Calculated properties

LDA predicts that Nb4W2CoNi (R-3m) (+1% (0001) biaxial strain) has a magnetic moment per atom of 0.08 Bohr magnetons per atom.

revTPSS predicts that Ac2HfN2Te2 (I4/mmm) has a hole conductivity effective mass (directional harmonic mean) of 0.270 m_0.

HSEsol predicts that Ca3LuNP2 (Immm) has a calculated bandgap energy of 1.15 eV.

PBEsol gives Cd5SSe3Te (I4mm) an electronic density of states near the Fermi level (within about 0.2 eV) of 0.215 states/eV per atom.